Compound & Space group & System & Functional & Remark & Result \\
\hline
ZnSc$_3$C & No. 221 & - & PBEsol & - & lowest Γ-point phonon frequency excluding acoustic modes (imaginary reported as negative) 114.3 cm^-1 \\
Ag$_4$PdY & No. 216 & - & vdW-DF2 & - & DOS within ~0.2 eV of E$_F$ 0.706 states/eV per atom \\
OsO4 & I-42m & at 2 GPa & r²SCAN+D3(BJ) & without LO-TO splitting & highest phonon wavenumber at q = 0 (without LO–TO splitting) 1030 cm^-1 \\
Heusler AlCu$_2$Ti & - & (110)-plane biaxial strain: -1% & HSE06 & without LO-TO splitting & highest phonon wavenumber at q = 0 (without LO–TO splitting) 305 cm^-1 \\
CdLiNaO$_2$ & No. 12 & - & PBEsol & - & formation enthalpy -1.37 eV/atom \\
Ir$_2$Ti$_2$Ca & No. 139 & at 5 GPa & r²SCAN+SOC & - & volume 18.7 A^3/atom \\
CdKF$_2$Br & No. 123 & - & HSE06 & - & formation enthalpy -2.09 eV/atom \\
RbLaO2 & P63/mmc & - & r²SCAN+D4 & - & computed minimum direct band gap 4.077 eV \\